Calculated properties

We ran DFT (r2SCAN) on NaAg3HfS4 (P-43m) and found that its computed band gap Eg is 1.7 eV. We ran RS-DDH on HfSeBr2 (R3m) and found that its computed band gap Eg is 3.5 eV.